Calculated properties

HSE06 hybrid DFT predicts that a boron substitutional on silicon in 4H-silicon carbide (space group No. 186) (4H polytype, charge 0, spin 1/2, on the hexagonal site of Si, about Cs symmetry, nucleus: C with 1 B at 1.65 Å and 3 Si at 1.91 to 1.92 Å, 3.12 Å from the atom with the most spin, mean of 2 alike) has a principal ¹³C hyperfine coupling constant of smallest magnitude of 3.47 MHz, a ¹³C hyperfine tensor eigenvalue with the second-largest absolute value of 3.74 MHz, a largest-magnitude principal value of the ¹³C hyperfine tensor of 16.8 MHz and a core-polarization correction to the ¹³C Fermi-contact hyperfine coupling of -4.64 MHz.